Calculations on MgSc2In (Cmcm) with r²SCAN yield a volume of 22.4 Å³/atom. Calculations on MoPt$_3$ (Pmmn) (-1.6% (100) biaxial strain) with PBEsol yield a density of states within about 0.2 eV of the Fermi level of 0.675 states/eV per atom, an energy relative to the unstrained cell of 14.02 meV/atom and a mean in-plane stress, positive in tension of -9.795 GPa. With PET-OMAD-S (machine-learned potential), we obtain for V$_4$ZnC$_2$P (P$\bar{6}$m2) an elastic constant C44 of 130.9 GPa, a Poisson's ratio (Hill average) of 0.256, a longitudinal speed of sound in a polycrystal of 7.248 km/s, a transverse speed of sound in a polycrystal of 4.152 km/s and an elastic Debye temperature of 614.1 K. Calculations on Ca2MnN2 (C2/m) with HSE06 (remark: not the ground state; doubtful) yield a calculated band gap of 0.21 eV. With r²SCAN, we obtain for Pt$_4$Cu (I4/m) a density of states within about 0.2 eV of the Fermi level of 1.174 states/eV per atom. Calculations on SrCu$_2$O$_2$ (I4$_1$/amd) with r²SCAN yield a volume of 14.6 Å³/atom. With r2SCAN+D3(BJ), we obtain for Ti$_3$S$_3$SeTe$_2$ (P31m) a density of states within about 0.2 eV of the Fermi level of 0.327 states/eV per atom. Calculations on CaAg3B (P-6m2) with vdW-DF-C09 yield a density of states within about 0.2 eV of the Fermi level of 0.410 states/eV per atom. With PET-OMat-S (machine-learned potential), we obtain for BaAg$_2$Al$_3$ (P6/mmm) a volume of 21.8 Å³/atom. With PBEsol, we obtain for Ca$_4$Po$_3$Te (Pm$\bar{3}$m) a bulk modulus of 37 GPa. With MS0, we obtain for TiPdAu (I4mm) (-1.5% biaxial strain in (110), no Poisson relaxation) a calculated band gap of 0.00 eV. Calculations on YNi4Ge (Cmmm) with HSEsol yield a volume of 13.3 Å³/atom. Calculations on Mg$_3$ZnSe$_4$ (Amm2) (-2% (010) biaxial strain) with optPBE-vdW yield an energy relative to the unstrained cell of 5.036 meV/atom and a mean in-plane stress, positive in tension of -1.465 GPa. With PBEsol+SOC, we obtain for Zr$_2$VFe$_3$ (R$\bar{3}$m) (remark: doubtful) a density of states within about 0.2 eV of the Fermi level of 1.080 states/eV per atom and a largest orbital moment on one atom, in size of 0.049 μB. Calculations on Ba$_2$RhCu$_2$ (R$\bar{3}$m) with PET-MAD-S 1.6 (machine-learned potential) yield a shear modulus (Hill average) of 9.55 GPa, a Young's modulus (Hill average) of 25.89 GPa, an elastic constant C11 of 72.92 GPa, an elastic constant C12 of 45.45 GPa, an elastic constant C13 of 1.18 GPa and an elastic constant C33 of 49.64 GPa. Calculations on LiVOsSn (F$\bar{4}$3m) with HSE06 yield a calculated smallest direct gap of 1.377 eV and a hole mass (harmonic mean over directions) of 0.507 m_e.